First-principles data

crystal  space group  system  functional  result
As4Te4  P-1, #2  no spin  r2SCAN+rVV10  bulk modulus B0 16 GPa
V4BaSb12  Im-3, #204  double counting: fixed, kelvin: 600  PBEsol+DMFT at 600 K with a fixed double counting, paramagnetic  DMFT gap in the paramagnetic phase 0.0 eV; DMFT persistent local moment 2.50 μB; DMFT instantaneous local magnetic moment 2.93 μB